{"formula": "C11H13Cl2N3O8", "sg": "P21", "xc": "r²SCAN+rVV10", "N 2p orbital occupancy per atom": 3.6, "N 2p-band center vs. VBM (occupied states) [eV]": -6.64, "Cl 3p orbital occupancy per atom": 1.4, "Cl 3p-band center vs. VBM (occupied states) [eV]": -8.29}